DFT results

Within HSE06 hybrid DFT, an extra carbon atom in an interstitial position near the SiO2/SiC(11-20) boundary (4H polytype) (6.3 Å into the 4H-SiC from interface 2, bonded to 1 C + 2 Si at charge +2, bonded to 1 C + 3 Si at charge -2, Fermi level at the VBM of 4H-SiC, against graphite) (remark: one site in one model; not checked against measurements) is found to have an E^f (q = +2) of 4.05 eV, an E^f (q = +1) of 4.95 eV, an E^f (q = 0) of 6.55 eV, an E^f (q = -1) of 8.90 eV and an E^f (q = -2) of 11.69 eV. A gallium-for-aluminum substitution paired with the nitrogen vacancy in wurtzite AlN in P63mc (net spin 0 μB at charge +3 and 1 μB at charge +2) was studied in HSE06 hybrid DFT (remark: such values missed their lab check), where its emission FWHM at 0 K for electron capture in charge state +3 equals 0.54 eV. Y(OH)2(H2O)-OSi(OH)3 (cluster model of yttrium silicate) undergoing acid hydrolysis of its Y-O bond by H3O⁺ in water (3 further explicit waters, etchant at 1 mol/L, hydrolysis) was studied in PBE0-D3(BJ)/SMD//B3LYP-D4 (remark: this method missed its lab check; the change with temperature is unreliable; the metal has fewer neighbors than in many solids, so may react far more easily than its film; the metal may hold too few waters; ωB97M-V's barriers on metals are below measured ones; forms with a further bridge, which can be much lower, were left out), where its decadic logarithm of the Eyring–Polanyi rate per bond in s⁻¹ at 80 °C with etchant at 1 mol dm⁻³ equals 6.6 and its decadic logarithm of the Eyring–Polanyi rate per bond in s⁻¹ at 160 °C with etchant at 1 mol dm⁻³ equals 7.6. A nitrogen-for-carbon substitution paired with antisite silicon on the carbon sublattice in 4H-SiC (4H polytype, charge 0, spin 1/2, on the hexagonal site of C and the quasi-cubic site of C, about Cs symmetry, nucleus: Si with 4 Si at 2.15 to 2.19 Å, part of the defect, 2.17 Å from the atom with the most spin) was studied in r2SCAN on HSE06 geometries (remark: this charge is never the stable one; rough, as it's sensitive to the k-mesh; the isotropic part lacks core polarization), where its isotropic part of the ²⁹Si hyperfine tensor equals -25.3 MHz and its anisotropic HF interaction constant b for ²⁹Si (defined by A∥ = a + 2b) equals -1.48 MHz.